Calculated properties

We ran GGA-PBEsol on a neutral Ag-on-Rh antisite in Mg4Rh2Ag3 (P-3m1) (36-atom cell) and found that its density of states N(E) averaged over approximately E$_F$ ± 0.4 eV is 0.319 states/eV per atom.

We ran r²SCAN+rVV10 on a Mo-on-Co substitution ($\mathrm{Mo_{Co}}$) in HfCoSi (Pnma) (substitution level 1/8) and found that its density of states N(E) averaged over approximately E$_F$ ± 0.4 eV is 0.615 states/eV per atom.

We ran r²SCAN+SOC on CaNb$_{11}$Au$_4$ (Immm) (small pair separation) and found that its density of states N(E) averaged over approximately E$_F$ ± 0.4 eV is 0.989 states/eV per atom.

When P substituting for Te (site 1 of 4) in PtSTe (Pm) (1 in 8) is calculated with rVV10, the density of states N(E) averaged over approximately E$_F$ ± 0.4 eV is 0.326 states/eV per atom.

We ran HSEsol on La$_3$Ga$_3$Al (P$\bar{1}$) and found that its density of states N(E) averaged over approximately E$_F$ ± 0.4 eV is 0.534 states/eV per atom.

We ran GGA-PBEsol on Mg$_3$Ni$_2$PdGa$_3$ (P$\bar{6}$) and found that its density of states N(E) averaged over approximately E$_F$ ± 0.4 eV is 0.446 states/eV per atom and its mixing enthalpy with respect to P$\bar{6}$2m MgPdGa and P$\bar{6}$2m MgNiGa is -9.162 meV per atom.

We ran GGA-PBEsol on a neutral N interstitial in NiSbAs (Pmn21) (24-atom cell) and found that its density of states N(E) averaged over approximately E$_F$ ± 0.4 eV is 0.414 states/eV per atom.

We ran LDA on a neutral Ge vacancy (site 11 of 11) in Sn5Ge11 (P1) (48-atom cell) (remark: doubtful) and found that its density of states N(E) averaged over approximately E$_F$ ± 0.4 eV is 0.186 states/eV per atom.

When a Br-on-Se substitution ($\mathrm{Br_{Se}}$) (4-fold site) in LaMo$_6$Se$_8$ (R$\bar{3}$) (substitution level 1/16) is calculated with LDA, the density of states N(E) averaged over approximately E$_F$ ± 0.4 eV is 0.312 states/eV per atom.

We ran r²SCAN on a N-on-O substitution ($\mathrm{N_{O}}$) in anti-ThCr2Si2-type La$_2$BiO$_2$ (substitution level 1/10) and found that its density of states N(E) averaged over approximately E$_F$ ± 0.4 eV is 0.167 states/eV per atom.

When an Ag-on-Rh substitution ($\mathrm{Ag_{Rh}}$) in IrRhZnAl (F$\bar{4}$3m) (substitution level 1/8) is calculated with HSE06, the density of states N(E) averaged over approximately E$_F$ ± 0.4 eV is 0.207 states/eV per atom.

We ran HSEsol on a Zr-on-Ti substitution ($\mathrm{Zr_{Ti}}$) (site 2 of 2) in Ti$_4$TaV$_3$C$_4$ (R3m) (substitution level 1/8) and found that its density of states N(E) averaged over approximately E$_F$ ± 0.4 eV is 0.499 states/eV per atom.

We ran vdW-DF-C09 on Ti$_4$Nb$_2$CN$_5$ (C2/m) and found that its density of states N(E) averaged over approximately E$_F$ ± 0.4 eV is 0.408 states/eV per atom.

When the neutral La self-interstitial ($\mathrm{La_{i}}$) in La$_2$PdAs$_2$ (P6$_3$/mmc) (30 atoms per supercell) is calculated with HSE06, the density of states N(E) averaged over approximately E$_F$ ± 0.4 eV is 0.217 states/eV per atom.

When Cu substituting for Pd (4-fold site) in Y2Pd3RhGe4 (C222) (1 in 9) is calculated with GGA-PBEsol (remark: doubtful: it relaxed to a cell whose proportions differ from the given one's by over 8%), the density of states N(E) averaged over approximately E$_F$ ± 0.4 eV is 0.514 states/eV per atom.

We ran GGA-PBEsol on Rh2Al3 (P-3m1) and found that its density of states N(E) averaged over approximately E$_F$ ± 0.4 eV is 0.497 states/eV per atom.